Computed values

ordered In<sub>0.125</sub>Al<sub>0.875</sub>As (R3m, #160), Ga-for-Al substitution (site 2 of 7), 1 in 21 by DFT-HSE06 => computed widest gap near the Fermi level 1.588 eV, computed gap between filled and empty levels 1.588 eV
PbSn<sub>2</sub>ZnS<sub>4</sub> (Cm, #8), neutral missing Sn atom (3-fold site), 32-atom cell by SCAN => computed widest gap near the Fermi level 0.705 eV, computed gap between filled and empty levels 0.705 eV
Cd<sub>5</sub>HgS<sub>3</sub>Se<sub>3</sub> (Cm, #8) by DFT-HSE06 => computed widest gap near the Fermi level 1.422 eV, computed gap between filled and empty levels 1.422 eV
CuMg2O6Te (P1, #1), point defect V_O⁰ (site 5 of 6), simulation box of 30 atoms by DFT-HSE06 (remark: doubtful) => computed widest gap near the Fermi level 1.799 eV
Sc<sub>3</sub>In<sub>3</sub>AlN<sub>7</sub> (R3m, #160), neutral missing N atom (site 3 of 7), 42-atom cell by DFT-HSE06 => computed widest gap near the Fermi level 1.233 eV, computed gap between filled and empty levels 0.000 eV
HgZn<sub>7</sub>SeTe<sub>7</sub> (Pm, #6) by r2SCAN+D3(BJ) => computed widest gap near the Fermi level 1.041 eV, computed gap between filled and empty levels 1.041 eV
AcFePb<sub>2</sub>O<sub>6</sub> (R3, #146) by DFT-r2SCAN => computed widest gap near the Fermi level 1.018 eV, computed gap between filled and empty levels 1.018 eV
Sn<sub>4</sub>Ge<sub>4</sub>S<sub>3</sub>Se<sub>5</sub> (Pm, #6) by PBE0 => computed widest gap near the Fermi level 1.779 eV, computed gap between filled and empty levels 1.779 eV
perovskite KTO, As-for-Ta substitution, 25% As by DFT-HSE06 => computed widest gap near the Fermi level 3.395 eV, computed gap between filled and empty levels 3.395 eV [experiment: KTaO3 (Pm-3m): band gap 3.5 eV (n-type)]
Cd<sub>2</sub>Zn<sub>5</sub>S<sub>6</sub>Se (R3m, #160), neutral Cd on the Zn site (site 1 of 5), 42-atom cell by DFT-PBEsol => computed widest gap near the Fermi level 0.720 eV, computed gap between filled and empty levels 0.720 eV
Ba<sub>3</sub>SiO<sub>5</sub> (tribarium silicate) (I4/mcm, #140), Au-for-Si substitution, 1 in 4 by r2SCAN+D4 => computed widest gap near the Fermi level 1.905 eV, computed gap between filled and empty levels 0.000 eV
Mg<sub>2</sub>InCr<sub>3</sub>S<sub>8</sub> (R-3m, #166), Ag-for-Mg substitution, 1 in 4 by WC (remark: not the ground state) => computed widest gap near the Fermi level 0.371 eV, computed gap between filled and empty levels 0.000 eV
KZnP (P-6m2, #187) by TPSSh => computed widest gap near the Fermi level 1.441 eV, computed gap between filled and empty levels 1.441 eV
Ag2CuPTe4 (I-4, #82) by r2SCAN0 => computed widest gap near the Fermi level 1.533 eV, computed gap between filled and empty levels 1.533 eV
MgBeSi<sub>2</sub>As<sub>4</sub> (I-4, #82), Sn-for-Si substitution (site 2 of 2), 1 in 16 by DFT-HSE06 => computed widest gap near the Fermi level 1.770 eV, computed gap between filled and empty levels 1.770 eV
Sr<sub>2</sub>ZrTiO<sub>6</sub> (C2/m, #12), Ba-for-Sr substitution, 1 in 6 by TASK => computed widest gap near the Fermi level 3.548 eV, computed gap between filled and empty levels 3.548 eV
HP-clinoenstatite magnesium metasilicate, B-for-Si substitution, 1 in 8 by DD-RSH-CAM (remark: doubtful) => computed widest gap near the Fermi level 6.285 eV [experiment: undoped MgSiO3 (enstatite, Pbca): band gap 8.8 eV (300 K, normal-incidence specular reflectance)]
ZrGeO<sub>4</sub> (zirconium germanate) (I4<sub>1</sub>/a, #88), vanadium-for-Ge substitution, 1 in 8 by DFT-HSE06 (remark: doubtful) => computed widest gap near the Fermi level 2.940 eV
zinc metasilicate ilmenite, Au-for-Zn substitution, 1 in 8 by DFT-PBEsol => computed widest gap near the Fermi level 1.786 eV, computed gap between filled and empty levels 0.000 eV
CaIn<sub>2</sub>TiO<sub>6</sub> (R3, #146), neutral In on the Ca site, 40-atom cell by N12 => computed widest gap near the Fermi level 2.522 eV, computed gap between filled and empty levels 0.000 eV
Zn2STe (Cm), Sb substituting for Te (site 2 of 3), 1 in 9 by DFT-HSE06 => computed widest gap near the Fermi level 0.617 eV, computed gap between filled and empty levels 0.000 eV [experiment: undoped ZnS0.5Te0.5 (alloy): band gap 2.36 eV]
AlSCl (P21/m), neutral Cl interstitial, 48-atom cell by HSE06+D3(BJ) (remark: doubtful) => computed widest gap near the Fermi level 3.635 eV, computed gap between filled and empty levels 0.255 eV, net spin moment of the cell 1 μB, largest spin moment on one atom 0.217 μB
β-yttrium pyrosilicate (C2/m, #12), Cr-for-Si substitution, 16.7% Cr by DFT-HSE06 => computed widest gap near the Fermi level 4.117 eV, computed gap between filled and empty levels 4.117 eV, net spin moment of the cell 2 μB, largest spin moment on one atom 1.619 μB
ordered LiCl<sub>0.75</sub>Br<sub>0.25</sub> (Pm-3m, #221), Mg-for-Li substitution (next to 6 Cl), 1 in 32 by DFT (LDA) => computed widest gap near the Fermi level 4.985 eV, computed gap between filled and empty levels 0.246 eV